Simulation summary

Calculations on a neutral V(S) center (next to 4 Zn) in MgZn2S3 (I-4m2) (supercell of 30 atoms) with HSE06@PBE yield a calculated widest gap near the Fermi level of 3.058 eV and a calculated gap between filled and empty levels of 3.058 eV.

Calculations on PbFCl-type PbFI with HSEsol yield a calculated smallest direct gap of 2.473 eV.

With HSE06 hybrid DFT, we obtain for the (100) face of PbB2Se4 (I422) (thickness t = 11.1 Å) a calculated band gap of 2.23 eV.

Calculations on the (010) face of MgY3Ir3Zn2 (Amm2) (thickness t = 6.1 Å) with HSE12s yield a work function of 3.12 eV.

With r2SCAN meta-GGA, we obtain for TaNb5 (F-43m) a density of 9.590 g/cm³, a mean distance to the nearest neighbour of 2.858 Å, a lattice constant a of 7.646 Å, a mean distance from Nb to its 6 nearest neighbours of 2.797 Å and a mean distance from Ta to its 6 nearest neighbours of 3.170 Å.

With DFT (PBEsol), we obtain for the (100) face of CaIrSn (P4/nmm) (thickness t = 4.4 Å) a density of states within about 0.2 eV of the Fermi level of 0.902 states/eV per atom.

Calculations on a neutral B(i) center in CrB2 (P63/mmc) (supercell of 48 atoms) with r²SCAN+rVV10 yield a density of states within about 0.4 eV of the Fermi level of 0.303 states/eV per atom.

With DFT (PBEsol), we obtain for the (100) surface of BaSrMg2Bi4 (I4mm) (4.6 Å film) a surface energy of 0.53 J/m².

With HSE06 hybrid DFT, we obtain for the (010) face of Y3CoTe (P21/m) (thickness t = 5.8 Å) a work function of 2.77 eV.

With MACE-MPA-0 (machine-learned potential), we obtain for Ni substituting for Zn in Mg2LaZn3 (P6/mmm) (1 in 18) a substitution energy of 0.18 eV.

With DFT-LDA, we obtain for WMoGeSi3 (P4mm) a density of states within about 0.4 eV of the Fermi level of 0.157 states/eV per atom.

Calculations on an Au(Fe) center in double perovskite Ba2FeWO6 (Fm-3m) (on 1 of 4 sublattice sites) with DFT (PBEsol) yield a density of states within about 0.4 eV of the Fermi level of 0.288 states/eV per atom, a net spin moment of the cell of 12.52 μB and a largest spin moment on one atom of 3.628 μB.

Calculations on Se substituting for O (site 1 of 3) in titanite-type CaGe2O5 (C2/c) (1 in 20) with DD-PBE0 yield a calculated widest gap near the Fermi level of 4.241 eV and a calculated gap between filled and empty levels of 4.241 eV.

Calculations on an ultrathin sheet of FeNiSe4 (C2/m) (1L nanosheet) with HSEsol yield a net moment of 0.29 μB per atom.

With r2SCAN meta-GGA, we obtain for a Nb(W) center in hexagonal WC (P-6m2) (on 1 of 18 sublattice sites) a substitution energy of 0.00 eV.

Calculations on BiSb3W2O12 (Cm) with HSE06 hybrid DFT yield a calculated band gap of 2.38 eV.